Simulation summary

Calculations on HgCd2Te3 [Cc] with HSE06 + SOC yield a undoped Seebeck coefficient (600 K) of -439 μV/K and a undoped Seebeck coefficient (900 K) of -284 μV/K.
Calculations on SrGe4O9 [P321] with DFT (r2SCAN) yield a powder d of 0.10 pm/V, a largest d with pump and harmonic polarised alike of 0.15 pm/V and a Miller ratio of 0.010 pm/V.
Calculations on holes in Tl2ZrS3 [P21/m] with r²SCAN + SOC (remark: The undoped crystal's own electrons and holes change the coefficient by 10 μV/K or more up to 10¹⁸ per cm³ at 900 K, and the second set's often at heavier doping and lower temperature too. Those values hang on the gap, and on giving electrons and holes the same relaxation time. r2SCAN usually makes a gap too narrow. HSE06 gives these bands a gap of 1.31 eV) yield a Seebeck coefficient at 600 K (doping 1e+18 per cm³) of 511 μV/K, a Seebeck coefficient at 600 K (doping 1e+19 per cm³) of 315 μV/K, a Seebeck coefficient at 600 K (doping 1e+20 per cm³) of 136 μV/K and a Seebeck coefficient at 600 K (doping 1e+21 per cm³) of 43 μV/K.
Calculations on Ca2MgAsP [Cmc21] (temperature: 300 K) with DFT (r2SCAN) yield a cubic forces at classical thermal displacements percent of harmonic of 17, a four phonon percent of heat carrying phonons scattering of 5 and a tunnelling percent of conductivity of 4.
Calculations on Ca2YBiO6 [R3] with DFT (r2SCAN) yield a strongest infrared line of 337 cm-1, a strongest infrared line's intensity of 2483 km/mol, a total infrared intensity of 7868 km/mol and a highest polar longitudinal frequency of 649 cm-1.
With r²SCAN+rVV10 and r²SCAN, we obtain for MgHgSn2P4 [I-4] (remark: signs depend on the cell's orientation) a piezoelectric stress coefficient (e14) of 0.14 C/m², a piezoelectric stress coefficient (e15) of 0.02 C/m², a piezoelectric stress coefficient (e31) of 0.02 C/m² and a piezoelectric stress coefficient (e36) of 0.08 C/m².
Calculations on conduction electrons in RbNaO [P4/nmm] with HSE06 + SOC yield a Seebeck coefficient at 600 K (doping 1e+18 per cm³) of -446 μV/K, a Seebeck coefficient at 600 K (doping 1e+19 per cm³) of -252 μV/K and a Seebeck coefficient at 600 K (doping 1e+20 per cm³) of -93 μV/K.
Calculations on SmMnSbO [P4/nmm] with r²SCAN and PBEsol+U yield an electronic permittivity of 10.4, an ionic permittivity of 10.7, a refractive index of 3.23, a birefringence of 0.398, a reflectance below the gap of 0.278 and an electronic polarisability of 14.7 Å³ per formula unit.